DFT results

At the PBEsol level, HfPdCuSn (space group No. 216) (remark: without LO-TO splitting) shows a maximum zone-center phonon frequency (no LO-TO splitting) of 150 cm⁻¹.
According to r2SCAN, Ag3NO3S (space group No. 161) (remark: doubtful) has an orientationally averaged effective hole mass (harmonic average) of 2.030 m₀.
At the r²SCAN+D3(BJ)-ATM level, GeCu2O4 (space group No. 70) (+2% biaxial strain in the (110) plane) shows a total magnetic moment per atom of 0.00 Bohr magnetons per atom.
At the HSE06 level, VRu2Hg (space group No. 225) (at 10 GPa) (remark: without LO-TO splitting) shows a maximum zone-center phonon frequency (no LO-TO splitting) of 222 cm⁻¹.
According to AM05, NaLiBe2Sb2 (space group No. 164) (remark: without LO-TO splitting) has a maximum zone-center phonon frequency (no LO-TO splitting) of 480 cm⁻¹.
At the r²SCAN+rVV10 level, orthorhombic GeSe shows an ω_max(Γ) of the simulation cell of 235.7 cm⁻¹.
At the PBEsol level, CsKLi2S2 (space group No. 99) shows a Debye characteristic temperature from elastic data of 246.9 K.
According to PBEsol+DMFT, 1T-MoTe2 (space group No. 164) (on the lattice of VTe2) has a largest screened d-shell local moment in the paramagnetic phase of 0.430 μB, a maximum instantaneous local moment of a d shell of 1.947 μB and a quasiparticle mass enhancement of 1.352.